Calculated properties

Compound; Symmetry; Case; Method; Remark; Lowest resonant phonon-scattering frequency (sharp or broad, from the scattering phase shifts) [THz]
3C-SiC; F-43m; O on C's site, charge +1, 1 unpaired electron; HSE06 (partly with r2SCAN force constants) + T-matrix; "not checked against measurements; the defect's scattering is probably a little low; a charged defect's resonance can depend on the cell's size; leaves out scattering by the defect's spin or reorientation"; 4.9
diamond cubic Si; -; As interstitial defect, q = +1; r2SCAN + T-matrix; not checked against measurements; 2.1
periclase (MgO); -; C atom occupying a Mg lattice site, net charge -2 e, 2 unpaired e⁻, C relaxed off-site as in an interstitial-vacancy complex; HSE06 (partly with r2SCAN force constants) + T-matrix; "not checked against measurements; the defect's scattering is probably a little low; a charged defect's resonance can depend on the cell's size; leaves out scattering by the defect's spin or reorientation"; 3.4
C; Fd-3m, no. 227; Cl interstitial defect, q = -1; PBEsol (partly with r2SCAN force constants) + T-matrix; "not checked against measurements; from a small supercell, whose images affect the defect strongly"; 7.2
beta-Si3N4; P63/m; interstitial As, charge +2, 1 unpaired electron; HSE06 (partly with r2SCAN force constants) + T-matrix; "not checked against measurements; the defect's scattering is probably a little low; a charged defect's resonance can depend on the cell's size; leaves out scattering by the defect's spin or reorientation; this method makes the pure crystal's conductivity far too high; rough, as an atom is too loosely held to be harmonic"; 1.6
ZnInGaO4; R3m; Zr on Zn's site, ordered model, charge +2; r2SCAN + T-matrix; "not checked against measurements; the defect's scattering is probably a little low; a charged defect's resonance can depend on the cell's size; the real, disordered material conducts heat much less well"; 5.3
zinc-blende GaAs; F-43m, no. 216; Al interstitial defect, q = +1; HSE06 (partly with r2SCAN force constants) + T-matrix; "not checked against measurements; the defect's scattering is probably a little low; a charged defect's resonance can depend on the cell's size"; 3.8
w-AlN; -; Cd atom occupying an Al lattice site, q = -1; PBEsol (partly with r2SCAN force constants) + T-matrix; "not checked against measurements; the defect's scattering is probably a little low; a charged defect's resonance can depend on the cell's size; from a small supercell, whose images affect the defect strongly"; 3.3